First-principles data

trigonal CsRb3K2As2 (P3m1) | DFT-HSE06 | calculated electronic band gap 0.5 eV
monoclinic Ba2La2Ag2SeS5 (Cm) | WC | calculated electronic band gap 1.2 eV
monoclinic Pb2Ge3C (Cm), under 2 GPa pressure | DFT-HSE06 | calculated electronic band gap 0.0 eV
antifluorite Mg2Sn (Fm-3m) | WC | calculated electronic band gap 0.0 eV; vs expt.: band gap 0.33 eV (C1)
AuIn3P2Te2 (P-4m2) | DFT (LDA) | calculated electronic band gap 0.0 eV
tetragonal ZnTiTa (P4/nmm) | TPSS | calculated electronic band gap 0.0 eV
ilmenite-type LiNbO3, biaxial ε∥ = -1%, (11-20) plane | optB88-vdW | calculated electronic band gap 3.8 eV; vs expt.: unstrained LiNbO3 (ferroelectric, R3c): optical gap 3.78 eV (direct, optical absorption)
rhombohedral ScBi3S6 (R-3) | evGW@r²SCAN | calculated electronic band gap 2.5 eV